Calculated properties

Ba₆AuScHf₂Ti₂O₁₈ (P3m1) | r²SCAN | density 7.02 g/cm³ | cohesive energy 6.21 eV/atom
LuScVFe₃ intermetallic (P6₃mc) | r²SCAN | density 7.65 g/cm³ | energy above competing phases 39 meV/atom | cohesive energy 4.58 eV/atom | states at Fermi level 0.72 per eV per atom
Ni2TeS2 (P3) | r²SCAN+rVV10 | density 5.92 g/cm³ | energy above competing phases 65 meV/atom | cohesive energy 4.06 eV/atom | states at Fermi level 0.48 per eV per atom
scandium nickel aluminum silicide ScNi₂Al₂Si (P6̄2m) | r²SCAN | density 4.78 g/cm³ | energy above competing phases 88 meV/atom | cohesive energy 4.86 eV/atom | states at Fermi level 0.42 per eV per atom
Mn3RuSi (R3m) | r²SCAN | density 7.33 g/cm³ | energy above competing phases 78 meV/atom | cohesive energy 4.42 eV/atom | states at Fermi level 0.61 per eV per atom
ScPtGe₂As₅ (P1̄) | r²SCAN+rVV10 | density 6.52 g/cm³ | energy above competing phases 53 meV/atom | cohesive energy 4.28 eV/atom | states at Fermi level 0.05 per eV per atom
chalcopyrite AgGaSe₂ | r²SCAN | density 5.60 g/cm³ | energy above competing phases -39 meV/atom | cohesive energy 3.23 eV/atom [expt.: density 5.7 g/cm³ (chalcopyrite, 298 K), cohesive energy 3.651 eV per atom (mass spectrometry)]
indium gallium vanadium oxide InGaV₂O₆ (P2/c) | r²SCAN+U | density 5.56 g/cm³ | energy above competing phases 7 meV/atom
palladium telluride PdTe (P2₁/c) | r²SCAN+rVV10 | density 8.92 g/cm³ | cohesive energy 3.84 eV/atom | states at Fermi level 0.428 per eV per atom [expt.: PdTe (P63/mmc): cohesive energy 626 kJ/mol, or 3.24 eV per atom (heats of formation); PdTe (kotulskite, nickeline type, P63/mmc): density 9.18 g/cm³]
manganese molybdenum oxide MnMoO₆ (Pc) | r²SCAN | density 4.35 g/cm³ | energy above competing phases 296 meV/atom | cohesive energy 4.73 eV/atom | states at Fermi level 0.24 per eV per atom
Na3AlF6 (P21/c) | r²SCAN | density 3.02 g/cm³ | energy above competing phases -34 meV/atom | cohesive energy 4.61 eV/atom [expt.: density 2.9 g/cm³ (cryolite, monoclinic)]
CoAu2Mo2Te5 (P21/m) | r²SCAN+rVV10 | density 9.26 g/cm³ | energy above competing phases 51 meV/atom | cohesive energy 3.88 eV/atom | states at Fermi level 0.16 per eV per atom